Simulation summary

Formula & Symmetry & System & Functional & Remark & Result \\
\hline
orthorhombic K3AuGe4 & Pmmn, No. 59 & n-type conduction & r²SCAN with spin–orbit coupling & The undoped crystal's own electrons and holes change the coefficient by 10 μV/K or more up to 10¹⁹ per cm³ at 900 K, and the second set's often at heavier doping and lower temperature too. Those values hang on the gap, and on giving electrons and holes the same relaxation time. r2SCAN usually makes a gap too narrow. HSE06 gives these bands a gap of 1.13 eV & Seebeck coefficient (1e+18 cm⁻³ doping, 900 K) -225 uV/K; Seebeck coefficient (1e+19 cm⁻³ doping, 900 K) -456 uV/K; Seebeck coefficient (1e+20 cm⁻³ doping, 900 K) -274 uV/K; Seebeck coefficient (1e+21 cm⁻³ doping, 900 K) -98 uV/K \\
delafossite AgInO2 & - & hole-type charge carriers & r²SCAN with spin–orbit coupling & The undoped crystal's own electrons and holes change the coefficient by 10 μV/K or more up to 10¹⁸ per cm³ at 600 K and up to 10¹⁹ at 900 K, and the second set's often at heavier doping and lower temperature too. Those values, of which some even have their sign reversed, hang on the gap, and on giving electrons and holes the same relaxation time. r2SCAN usually makes a gap too narrow. HSE06 gives these bands a gap of 1.61 eV & Seebeck coefficient (1e+18 cm⁻³ doping, 900 K) -126 uV/K; Seebeck coefficient (1e+19 cm⁻³ doping, 900 K) 423 uV/K; Seebeck coefficient (1e+20 cm⁻³ doping, 900 K) 428 uV/K; Seebeck coefficient (1e+21 cm⁻³ doping, 900 K) 231 uV/K \\
orthorhombic Y3BiO6 & Cmc21, No. 36 & n-type conduction & HSE06 with spin–orbit coupling & - & Seebeck coefficient (1e+18 cm⁻³ doping, 900 K) -648 uV/K; Seebeck coefficient (1e+19 cm⁻³ doping, 900 K) -450 uV/K; Seebeck coefficient (1e+20 cm⁻³ doping, 900 K) -257 uV/K; Seebeck coefficient (1e+21 cm⁻³ doping, 900 K) -93 uV/K \\
triclinic Ca3SiO4Br2 & P-1, No. 2 & n-type conduction & r²SCAN with spin–orbit coupling & - & Seebeck coefficient (1e+18 cm⁻³ doping, 900 K) -525 uV/K; Seebeck coefficient (1e+19 cm⁻³ doping, 900 K) -328 uV/K; Seebeck coefficient (1e+20 cm⁻³ doping, 900 K) -150 uV/K \\
orthorhombic ZnCrO4 & Cmcm, No. 63 & hole-type charge carriers & r²SCAN with spin–orbit coupling & - & Seebeck coefficient (1e+18 cm⁻³ doping, 900 K) 768 uV/K; Seebeck coefficient (1e+19 cm⁻³ doping, 900 K) 570 uV/K; Seebeck coefficient (1e+20 cm⁻³ doping, 900 K) 376 uV/K; Seebeck coefficient (1e+21 cm⁻³ doping, 900 K) 204 uV/K \\
orthorhombic CuGaS2 & Pmn21, No. 31 & n-type conduction & r²SCAN with spin–orbit coupling & The undoped crystal's own electrons and holes change the coefficient by 10 μV/K or more up to 10¹⁸ per cm³ at 300 K, up to 10¹⁹ at 600 K and up to 10¹⁹ at 900 K, and the second set's often at heavier doping and lower temperature too. Those values hang on the gap, and on giving electrons and holes the same relaxation time. r2SCAN can close a real gap. HSE06 gives these bands a gap of 0.73 eV & Seebeck coefficient (1e+18 cm⁻³ doping, 900 K) -36 uV/K; Seebeck coefficient (1e+19 cm⁻³ doping, 900 K) -55 uV/K; Seebeck coefficient (1e+20 cm⁻³ doping, 900 K) -110 uV/K \\
ZnMo2O7 & P21 & electrons & HSE06 with spin–orbit coupling & - & Seebeck coefficient (1e+18 cm⁻³ doping, 900 K) -814 uV/K; Seebeck coefficient (1e+19 cm⁻³ doping, 900 K) -616 uV/K; Seebeck coefficient (1e+20 cm⁻³ doping, 900 K) -417 uV/K; Seebeck coefficient (1e+21 cm⁻³ doping, 900 K) -218 uV/K \\
tetragonal TbOCl & P4/nmm, No. 129 & n-type conduction & HSE06 hybrid DFT & - & Seebeck coefficient (1e+18 cm⁻³ doping, 900 K) -587 uV/K; Seebeck coefficient (1e+19 cm⁻³ doping, 900 K) -392 uV/K; Seebeck coefficient (1e+20 cm⁻³ doping, 900 K) -222 uV/K; Seebeck coefficient (1e+21 cm⁻³ doping, 900 K) -155 uV/K \\
LiAlCl4 & P21/c & electrons & HSE06 with spin–orbit coupling & - & Seebeck coefficient (1e+18 cm⁻³ doping, 900 K) -541 uV/K; Seebeck coefficient (1e+19 cm⁻³ doping, 900 K) -344 uV/K; Seebeck coefficient (1e+20 cm⁻³ doping, 900 K) -161 uV/K \\
antifluorite Rb2O & Fm-3m, No. 225 & hole-type charge carriers & HSE06 with spin–orbit coupling & - & Seebeck coefficient (1e+18 cm⁻³ doping, 900 K) 929 uV/K; Seebeck coefficient (1e+19 cm⁻³ doping, 900 K) 730 uV/K; Seebeck coefficient (1e+20 cm⁻³ doping, 900 K) 532 uV/K; Seebeck coefficient (1e+21 cm⁻³ doping, 900 K) 334 uV/K \\
cubic Bi12TiO20 & I23, No. 197 & hole-type charge carriers & r²SCAN with spin–orbit coupling & - & Seebeck coefficient (1e+18 cm⁻³ doping, 900 K) 775 uV/K; Seebeck coefficient (1e+19 cm⁻³ doping, 900 K) 577 uV/K; Seebeck coefficient (1e+20 cm⁻³ doping, 900 K) 380 uV/K; Seebeck coefficient (1e+21 cm⁻³ doping, 900 K) 190 uV/K \\
cubic Ba2HfSnO6 & Fm-3m, No. 225 & hole-type charge carriers & r²SCAN with spin–orbit coupling & - & Seebeck coefficient (1e+18 cm⁻³ doping, 900 K) 846 uV/K; Seebeck coefficient (1e+19 cm⁻³ doping, 900 K) 648 uV/K; Seebeck coefficient (1e+20 cm⁻³ doping, 900 K) 450 uV/K; Seebeck coefficient (1e+21 cm⁻³ doping, 900 K) 252 uV/K \\
tetragonal AgAlSe2 & P-4m2, No. 115 & hole-type charge carriers & r²SCAN with spin–orbit coupling & - & Seebeck coefficient (1e+18 cm⁻³ doping, 900 K) 786 uV/K; Seebeck coefficient (1e+19 cm⁻³ doping, 900 K) 592 uV/K; Seebeck coefficient (1e+20 cm⁻³ doping, 900 K) 395 uV/K; Seebeck coefficient (1e+21 cm⁻³ doping, 900 K) 206 uV/K \\
CaPb2UO6 & P21/c & holes & r²SCAN with spin–orbit coupling & - & Seebeck coefficient (1e+18 cm⁻³ doping, 900 K) 741 uV/K; Seebeck coefficient (1e+19 cm⁻³ doping, 900 K) 543 uV/K; Seebeck coefficient (1e+20 cm⁻³ doping, 900 K) 346 uV/K; Seebeck coefficient (1e+21 cm⁻³ doping, 900 K) 156 uV/K \\
monoclinic CaHf(PO4)2 & C2/m, No. 12 & hole-type charge carriers & HSE06 with spin–orbit coupling & - & Seebeck coefficient (1e+18 cm⁻³ doping, 900 K) 821 uV/K; Seebeck coefficient (1e+19 cm⁻³ doping, 900 K) 622 uV/K; Seebeck coefficient (1e+20 cm⁻³ doping, 900 K) 424 uV/K; Seebeck coefficient (1e+21 cm⁻³ doping, 900 K) 222 uV/K \\
orthorhombic BaAu2P4 & Fddd, No. 70 & hole-type charge carriers & r²SCAN with spin–orbit coupling & The undoped crystal's own electrons and holes change the coefficient by 10 μV/K or more up to 10¹⁸ per cm³ at 600 K and up to 10¹⁹ at 900 K, and the second set's often at heavier doping and lower temperature too. Those values hang on the gap, and on giving electrons and holes the same relaxation time. r2SCAN usually makes a gap too narrow. HSE06 gives these bands a gap of 0.75 eV & Seebeck coefficient (1e+18 cm⁻³ doping, 900 K) 168 uV/K; Seebeck coefficient (1e+19 cm⁻³ doping, 900 K) 265 uV/K; Seebeck coefficient (1e+20 cm⁻³ doping, 900 K) 225 uV/K; Seebeck coefficient (1e+21 cm⁻³ doping, 900 K) 62 uV/K \\